Calculated properties

1. P_In near the Al2O3/In-terminated InP(001) interface, 0.4 Å into the InP from interface 1, the upper cation-terminated (001) face of InP against Al2O3, at a site bonded to 3 O + 2 P: HISS (remark: one site in one model; one charge is only metastable; includes a wider rearrangement of the stack; the same calculation in HSE06 missed its lab check) energy of the +2/+1 transition level relative to the valence-band edge of InP 2.07 eV
2. amorphous In-Zn mixed oxide with a molar In-to-Zn ratio of 1:1, Zn atom (bonded to 5 O; 3.46 Å from the defect) at an O vacancy with one H 4.1 Å away (charge -1; as H on metal; the missing O was bonded to 2 In and 2 Zn; the metals nearest to the vacant site are Zn at 1.6 Å, In at 1.8 Å, In at 2.5 Å, In at 3.1 Å and Zn at 3.3 Å): DFT (r2SCAN) (remark: such values missed their lab check; a learned potential made the glass; metals trap two of the electrons, and in HSE06 such forms are almost never as stable as charge +1) ⁶⁷Zn C_Q -15.6 MHz, asymmetry parameter of the nuclear quadrupole interaction 0.44
3. elementary step AlH(CH3)2(ads) → Al(CH3)2(ads) + H(ads) on NiAl(110) terminated by both Al and Ni, at a 1-dimethylamino-2-propoxide precoverage of 2.4 nm⁻², 1.64 nm² cell, dmap: 1-dimethylamino-2-propoxide: RPBE//rev-vdW-DF2 (remark: the layer rearranges into a higher form than its reference, and a lower one may exist; an adsorbed state may be short-lived; the layer has a lower arrangement that the search missed; only an estimate, as no saddle converged) E_TS − E_IS, with the adsorbed reactant as initial state 0.05 eV
4. one Ca atom on free-standing graphene with a six-atom hole (one ring) whose 6 rim atoms each carry one F: RPBE on r2SCAN+rVV10 geometries (remark: the same calculation in r2SCAN+rVV10 missed its lab check; a lower state that displaces an atom of the sheet isn't counted) depth of the deepest binding site below the free-atom energy (positive if bound) 1.00 eV, energy of the most strongly bound site measured from the adatom state on the pristine sheet -0.64 eV
5. β-Si3N4(0001) with 6.0 NH2 and 6.0 NH per nm², band of the N-H stretch of hydrogen-bonded NH bonded to two Si (one mode per cell) at the reacting site after the step N-H* + HfBr4 → N-HfBr3* + HBr, 1.5 nm² cell: DFT (PBEsol) (remark: the product may have lower forms) mean bond length ⟨r⟩ of the stretching bonds 1.060 angstrom
6. amorphous Ga-Zn oxide (Ga:Zn = 5:1), O atom (bonded to 2 Ga and 1 Zn; 3.21 Å from the defect) at an O vacancy (charge 0; the missing O was bonded to 3 Ga; nearest metals Ga at 1.5 Å, Ga at 1.6 Å, Ga at 2.8 Å, Ga at 3.1 Å and Ga at 3.7 Å): DFT (r2SCAN) (remark: such values missed their lab check; a learned potential made the glass; the sign means little, as η is near 1) C_Q(¹⁷O) 5.25 MHz, asymmetry parameter of the nuclear quadrupole interaction 0.98
7. O-vacancy defect in a-InGaZnO4 cooled at 3 K ps⁻¹, 31 sampled sites that can trap electrons, Fermi level at the conduction band minimum: hybrid DFT (HSE06) (remark: a learned potential made the glass; not checked against measurements) share of sites most stable in charge state 0 35 %
8. a-In–Ga–Zn–O with cation ratio In:Ga:Zn = 2:1:3, Ga atom (bonded to 5 O at 1.89 to 2.07 Å), defect-free, quenched sample 5: DFT (r2SCAN) (remark: such values missed their lab check; a learned potential made the glass) ⁷¹Ga QCC (C_Q) 9.9 MHz, asymmetry parameter of the nuclear quadrupole interaction 0.38